With r2SCAN+rVV10, we obtain for the etch step (*O)3SiBr + HF(g) + H2O(g) → (*O)3SiF + HBr(g) + H2O(g) (HF replacing Br, with H2O as the proton's relay) on OH-terminated SiO2(101) (α-cristobalite, single silanols, 4.9 OH nm⁻²) (cell area 1.63 nm²) a zero-point correction to the co-adsorption energy of both molecules before reaction of 0.18 eV and a zero-point correction to the reaction energy (from the separated reactants to the separated products) of -0.03 eV.